DFT results

Task: estimate the HISS result for C on O's site near the interface of amorphous Al2O3 on β-Ga2O3(-201) (0.8 Å inside β-phase Ga2O3 from interface #1) (remark: one site in one model; the defect moves or rebonds away from this site; includes a wider rearrangement of the stack; the same calculation in HSE06 missed its lab check).
Answer: (+6/+4) CTL referenced to the VBM of β-Ga2O3 3.20 eV

Task: estimate the DFT-HSE06 result for an O vacancy with added N near the interface of amorphous SiO2 on β-Ga2O3(-201) (1.0 Å into the β-Ga2O3 from interface 1) (remark: one site in one model; a metastable level; includes a wider rearrangement of the stack; this method missed its lab check).
Answer: (+2/+1) CTL referenced to the VBM of β-Ga2O3 1.77 eV and (+1/0) CTL referenced to the VBM of β-Ga2O3 1.46 eV